Simulation summary

Within r²SCAN+rVV10, a free-standing (011) film of 16 cation layers cut from polar orthorhombic (Pca21) HfO2 (polar axis c, bare, faces named by its polarization as cut) (remark: this method missed its lab check; the film left that phase as it relaxed, and what it became depends on the search; the phase may yet survive in DFT; a lower form may have been missed) is found to have a (d_13,14 − d_bulk)/d_bulk for cation planes numbered from the +P face of -27.9 %, a (d_14,15 − d_bulk)/d_bulk for cation planes numbered from the +P face of 40.2 % and a (d_15,16 − d_bulk)/d_bulk for cation planes numbered from the +P face of -36.3 %.